First-principles data

At the r2SCAN with HSE06 band edges level, a nitrogen vacancy defect in ZnBeGe2N4 (I-4, no. 82) shows an unpaired electron number in the q = +1 state of 0.00, an unpaired electron number in the q = 0 state of 1 and an unpaired electron number in the q = -1 state of 0.00. At the DD-RSH-CAM level, a sulfur-on-cadmium antisite defect in Cd3Se2S (Cc, no. 9) (Wyckoff site 4a, x = 0.02, y = 0.42, z = 0.01) shows an ε(+/2+) − Ev of 0.44 eV, an Ec − ε(+/2+) of 1.76 eV, an ε(0/+) − Ev of 0.67 eV, a donor ionization energy (0/+) of 1.53 eV, an acceptor ionization energy (-/0) of 1.74 eV and an Ec − ε(-/0) of 0.46 eV. According to r2SCAN with HSE06 band edges, an yttrium vacancy defect in YScO2Se (P2_1/m, no. 11) (at the chemical potential limit most favorable to the defect) (remark: further charges may be stable) has a defect formation energy ΔHD,q (q = +1, EF = EV) of 4.09 eV, a defect formation energy ΔHD,q (q = -1, EF = EV) of 5.17 eV, a defect formation energy ΔHD,q (q = -2, EF = EV) of 5.82 eV and a defect formation energy ΔHD,q (q = -3, EF = EV) of 6.76 eV. At the HSE06 level, F on O's site next to N on O's site in monoclinic ZrO2 (P21/c) (remark: shallow levels aren't counted) shows a most negative stable charge state of -1 e. According to r2SCAN, the (411) surface plane of Ga-1212 (Sr2YCu2GaO7) (terminated by Sr over Cu2O4 (out of Cu2O5) and Y2O, from the bulk band edges) has an E_vac − E_VBM of 4.53 eV. At the r2SCAN level, the (110) surface plane of CsOH·2H2O (Pca2_1, no. 29) (terminated by 2 H (out of OH2) over OH3 (out of O2H4), half a layer of H, OH (out of O2H4), O (out of OH2) and OH, from the bulk band edges) shows an E_vac − E_VBM of 5.69 eV. According to r2SCAN+rVV10, C7H4AgNO2S2 (P2_1/c, no. 14) has a theoretical monolayer band gap of 1.82 eV and a theoretical lowest single-layer direct bandgap of 1.86 eV. At the DD-RSH-CAM level, a selenium vacancy defect in ordered ZnTe0.75Se0.25 (P-43m, no. 215) shows an ε(0/2+) − Ev of 1.20 eV and an Ec − ε(0/2+) of 1.33 eV. According to r2SCAN with HSE06 band edges, MgGa4O7 (C2/c) has a p-type limit of EF − EV of 2.31 eV and an n-type Fermi-level limit below the conduction band edge of -0.20 eV. At the r2SCAN with HSE06 band edges level, Au vacancy in half-Heusler ScAuSn (F-43m) shows an acceptor ionization energy (-/0) of 0.03 eV and an Ec − ε(-/0) of 0.28 eV. According to HSE06, S on O's site next to interstitial O in alpha-quartz SiO2 (P3221) (remark: shallow levels aren't counted) has a most negative stable charge state of -2 e. At the r2SCAN with HSE06 band edges level, an oxygen vacancy defect in NASICON-type AgZr2(PO4)3 (36f site at (0.02, 0.2, 0.2)) (remark: further charges may be stable) shows an unpaired electron number in the q = +2 state of 0.00, an unpaired electron number in the q = 0 state of 0.00 and an unpaired electron number in the q = -1 state of 1.